r2SCAN+U+rVV10 run on trigonal MnGe2I6 (P-31m) finished: average electron effective mass = 0.48 m0
r2SCAN+rVV10 run on triclinic Li2Mg[B6O7(OH)6]2·2H2O (P-1) finished: average electron effective mass = 0.60 m0
r2SCAN+U run on cubic Sr2GdUO6 (Fm-3m) finished: average electron effective mass = 0.48 m0
r2SCAN run on orthorhombic K2Li14Pb3O14 (Immm) finished: average electron effective mass = 0.60 m0
r2SCAN+rVV10 run on C4H5N3I2 (P-1) finished: average electron effective mass = 1.10 m0
r2SCAN+rVV10 run on rhombohedral YIn2GaBr6 (R3) finished: average electron effective mass = 1.60 m0
r2SCAN+U+rVV10 run on monoclinic Tl2MnBr5 (Cm) finished: average electron effective mass = 1.60 m0
r2SCAN+rVV10 run on rhombohedral ZnInAsSe (R3m) finished: average electron effective mass = 0.08 m0